Calculated properties

We ran r2SCAN+rVV10 on a surface Mo atom (bonded to 10 Mo, and to C and Al of the adsorbate; 0.1 Å above the adsorbate-free surface's top heavy atom) beside reacted AlEt3 (split into C4H10Al (on Mo) and C2H5 (on Mo)) on clean Mo(110) surface (at a coverage of 0.89/nm²) (remark: other products may be lower) and found that its length of the shortest molybdenum–molybdenum bond is 2.65 Å, its longest Mo-Mo bond distance is 3.22 Å, its surface–adsorbate Mo–C bond length is 2.49 Å and its surface–adsorbate Mo–Al bond length is 2.64 Å.

We ran RPBE//rev-vdW-DF2 on the reaction SiClF3* → SiF3* + Cl* on Si-terminated C49-TiSi2(021) (axes a < c < b) (remark: the saddle is mainly another motion than the bond's breaking) and found that its apparent activation energy relative to the gas-phase reactant is 0.87 eV.

When the reaction N-H* + Si2Cl6 → N-Si(SiCl3)Cl2* + HCl (first ligand exchange; SiCl3 = trichlorosilyl) on β-Si3N4(0001) surface with 6.0 NH2/nm² and 6.0 NH/nm² (lateral cell area of 1.50 nm²) is calculated with ωB97M-V//r2SCAN+rVV10 (remark: not checked against measurements; other bonds change too), the overall reaction energy, from separated reactants to separated products is -0.42 eV, the reaction energy ΔE, separated reactants → adsorbed products (before desorption) is -1.20 eV and the desorption energy of the gas-phase product is 0.79 eV.

When the reaction O-H* + Hf(NEtMe)4 → O-Hf(NEtMe)3* + HNEtMe (Hf(NEtMe)4 = tetrakis(ethylmethylamido)hafnium) at a full inhibitor layer of trimethoxy(propyl)silane (bound by Si(nPr)(OMe)3 + H* → SiC5H13O2* + CH4O; 2.5 per nm²) on a-HfO2 (6.7 OH/nm²) (10 Pa gas pressure, 1.19 nm² cell) is calculated with transition-state theory on rev-vdW-DF2//r2SCAN+rVV10 (remark: not checked against measurements; from a constrained structure, not a true saddle; one patch of a glass that a learned potential made; the final products' energy is unknown; with estimated vibrations), the base-10 logarithm of the per-site net rate in s⁻¹ at 150 °C, assuming no competing reactions is -48.9, the base-10 logarithm of the per-site net rate in s⁻¹ at 250 °C, assuming no competing reactions is -41.0 and the base-10 logarithm of the per-site net rate in s⁻¹ at 350 °C, assuming no competing reactions is -35.6.

When a freestanding (001)-oriented rutile TiO2 (P42/mnm) film 7 cation layers thick (clean slab) is calculated with r2SCAN+rVV10 (remark: not checked against measurements), the surface energy (mean of both faces) is 1.91 J m⁻² and the magnitude of the vacuum potential step across the slab is 0.00 eV.

We ran r2SCAN on the 12 O atoms (those within 4 Å of the defect) at an O vacancy holding one H (charge +1; as H on metal; the missing O was bonded to 1 In, 1 Ga and 1 Zn; nearest metals Ga at 1.6 Å, Zn at 2.0 Å, In at 2.4 Å, Zn at 3.5 Å and Zn at 3.7 Å) in a-InGaZnO (In:Ga:Zn = 2:1:2) (remark: not checked against measurements; a learned potential made the glass; without the cell's charged background, about 0.2 eV higher per unit of positive charge) and found that its initial-state contribution to the mean oxygen 1s binding-energy shift from the same atoms in the absence of the defect is 0.23 eV.

When cleavage of hydrogen from surface-bound C2H4, with CH2CH and H both staying adsorbed, on θ-CuAl2(001) terminated by aluminum is calculated with optB88-vdW//rev-vdW-DF2 (remark: not checked against measurements), the ΔEr (each adsorbed species calculated separately) is 0.02 eV.

When the reaction CH3O* → HCHO* + H* on Al-terminated γ-TiAl(110) is calculated with harmonic transition-state theory on RPBE//rev-vdW-DF2, the log10(kf/s⁻¹) at 200 °C is -4.7, the log10(kf/s⁻¹) at 300 °C is -1.8, the log10(kf/s⁻¹) at 400 °C is 0.2 and the log10 of the site-normalized backward rate constant in s⁻¹ at unit coverages, 300 °C is 0.7.

We ran rev-vdW-DF2 on solid In(Me)3 (molecular crystal, space group R3) (remark: this method missed its lab check on differences between like compounds) and found that its vibrational zero-point energy of the vapour relative to the solid is -5.4 kJ mol⁻¹.

When the reaction Rh(cod)Cp(g) + 29 N2O(g) → Rh(s) + 13 CO2(g) + 11/2 H2(g) + 29 N2(g) + 3 H2O(g) (cod: 1,5-cyclooctadiene) is calculated with RPBE//rev-vdW-DF2 (remark: this method missed its lab check, putting depositions too far uphill), the reaction energy (electronic) is -69.50 eV, the ΔG_rxn (200 °C, each gas at 1 bar) is -86.02 eV, the ΔG_rxn (300 °C, each gas at 1 bar) is -88.99 eV and the ΔG_rxn (400 °C, each gas at 1 bar) is -92.02 eV.

We ran r2SCAN+rVV10 on the polar Pca2₁ phase of HfO2 with 6.25 cat.% Cd and compensating vacancies on 3.12% of O sites (cell relaxed to zero stress, single Hf30Cd2O62 SQS, lowest-energy polarization inversion path found with no imposed uniformity, 32 f.u.) and found that its average volume per cation in the transition-state structure is 33.16 Å^3 and its theoretical band gap (at the transition state) is 3.58 eV.

We ran r2SCAN+rVV10 with HSE06 band edges on Li_W in 2H-WSe2 (#194) (remark: a lower state may be missing) and found that its highest stable defect charge state is 0.00 e.

When V_O containing one H in amorphous In_10Ga_1Zn_1O_x (per-site values, averaged) is calculated with HSE06 + transition-state theory with r2SCAN prefactors (remark: a learned potential made the glass; not checked against measurements; in r2SCAN it would probably ionise first at some sites), the common logarithm of the jump frequency in s⁻¹, lowest-barrier step from H on a metal to a hydroxyl group, charge +1, 100 °C is -0.8, the common logarithm of the jump frequency in s⁻¹, lowest-barrier step from H on a metal to a hydroxyl group, charge +1, 250 °C is 3.2 and the common logarithm of the jump frequency in s⁻¹, lowest-barrier step from H on a metal to a hydroxyl group, charge +1, 400 °C is 5.4.

When gaseous SiF(OEt) (name: ethoxofluorosilicon) is calculated with PBE0-D3(BJ)//ωB97X-D3(BJ) (remark: not checked against measurements; the ion is at best metastable), the EA_ad is 0.13 eV and the E(neutral) − E(anion) at the anion's equilibrium geometry is 0.50 eV.

When Si_N in wurtzite AlN (#186) (charge +1, spin 1, about Cs symmetry, nucleus: N with 4 Al at 1.87 to 1.91 Å, 3.14 Å from the atom with the most spin, mean of 2 alike) is calculated with PBEsol on HSE06 geometries, the ¹⁴N Fermi contact hyperfine constant is 5.12 MHz, the ¹⁴N anisotropic hyperfine constant b (A∥ = a + 2b) is 2.09 MHz, the ¹⁴N quadrupole coupling constant e²qQ/h is 0.23 MHz and the Voronoi spin population of the atom is 0.080 electrons.

We ran BEEF-vdW on rev-vdW-DF2 geometries on an ordered monolayer of the thiol C8H18S (R-SH → RS* + ½ H2, R = octyl) on bare Cu(111) surface (remark: this kind of calculation missed its lab check; without the metal adatoms that real thiolates bind) and found that its energetically most favorable coverage on a per-molecule basis (out of 3.64, 4.55 and 5.21) is 4.55 molecules/nm².

When the gas-phase reaction GeH3Et → GeH2Et + H is calculated with a collision-limit estimate on r2SCAN-D4//PBE0-D3(BJ) (remark: not checked against measurements), the maximum possible log10 k∞ at 200 °C, k∞ in s⁻¹ is -21.1, the maximum possible log10 k∞ at 300 °C, k∞ in s⁻¹ is -14.4 and the maximum possible log10 k∞ at 400 °C, k∞ in s⁻¹ is -9.8.

When a Zn atom (neighbours O at 1.93, 1.94 and 2.03 Å; nearest metal Ga at 2.64 Å; 3.05 Å from the defect) at an O vacancy holding one H (charge 0; as H on metal; the missing O was bonded to 2 Ga and 1 Zn; nearest metals Ga at 1.9 Å, Ga at 2.0 Å, Zn at 2.1 Å, Ga at 2.6 Å and Zn at 3.1 Å) in amorphous ternary oxide containing gallium and zinc in a mole ratio of 2 to 1 is calculated with r2SCAN (remark: a learned potential made the glass; this form is never the stable one in HSE06), the local s spin magnetization inside the PAW sphere is 0.040 electrons, the l = 1 projected spin population in the atom's PAW augmentation sphere is 0.047 electrons and the d contribution to the atomic spin moment inside the PAW sphere is 0.017 electrons.

When Fe in place of Ga at the 180° domain wall on (10-10) in wurtzite GaN (the zigzag inversion boundary IDB*, charge 0, one defect per 99 Å² of wall) is calculated with HSE06 on r2SCAN+rVV10 geometries (remark: not checked against measurements), the defect–domain-wall binding energy (positive = attractive) is 0.067 eV and the energy difference between the two domains (absolute value) is 0.000 eV.

We ran rev-vdW-DF2 with spin-orbit coupling on a 3-layer-thick MoSe2 film with an AbA–CaC–AcA stacking pattern (stacking sequence read from the bottom up, capital letters denote anions) (remark: not checked against measurements) and found that its atom-averaged electrostatic potential of layer 2 minus that of layer 1 (counting from the bottom) is 61.2 mV and its atom-averaged electrostatic potential of layer 3 minus that of layer 2 (counting from the bottom) is -8.9 mV.

We ran HSE06 on a single F-for-O substitution in amorphous-phase InGaZnO4 (O position with an original first shell of Ga at 1.86 Å, Zn at 1.97 Å and In at 2.21 Å, EC − EF = 0, w.r.t. ½F2 and ½O2) (remark: a learned potential made the glass; not checked against measurements; one site in one model) and found that its formation energy of the defect in the +1 charge state is -0.66 eV.

We ran transition-state theory on ωB97M-V//r2SCAN+rVV10 on the reaction H* + H* → H2(g) (recombinative desorption) at an atom of a step's edge and a top atom bonded to it (C-H and Si-H) on H-passivated 4H-SiC(0001) surface with bilayer steps (lateral cell area of 2.62 nm²) (remark: r2SCAN+rVV10 missed its lab check on barriers) and found that its log10[k(1100 °C)/s⁻¹] is 0.5, its log10[k(1350 °C)/s⁻¹] is 2.6 and its log10[k(1600 °C)/s⁻¹] is 4.1.

We ran PBEsol + Boltzmann transport with a constant relaxation time on CsCl-type OsSi (r2SCAN-optimized geometry) (remark: the same calculation in r2SCAN missed its lab check on Hall coefficients for a constant mean free path; the mean Hall coefficient's sign depends on the scattering that is assumed) and found that its initial slope dρ_H/dB of the ordinary Hall resistivity at 295 K (negative if electron-like) is -0.286 ×10⁻¹⁰ m³/C.

We ran transition-state theory on rev-vdW-DF2//r2SCAN+rVV10 (no better than guessing on published processes) on the initial uptake of HfI4 after the inhibitor (dimethylamino)trimethylsilane (100 Pa; a layer with a one-molecule gap in each cell wherever it stays) on bare W(110) surface relative to amorphous SiO2 with 4.1 OH nm⁻² (under 10 Pa of precursor) (remark: this method missed its lab check on sticking probabilities; first steps on ideal surfaces, not a film's selectivity; one patch of a glass that a learned potential made; the reference surface relaxed to a lower form; the slab has a lower form; this approach missed its lab check on selectivity; uptake on SiO2 may be too high; uptake on W(110) may be too high) and found that its log10 of the ratio of the uptake rate on W(110) to that on SiO2 at 150 °C is 6.2 and its log10 of the ratio of the uptake rate on W(110) to that on SiO2 at 250 °C is 6.0.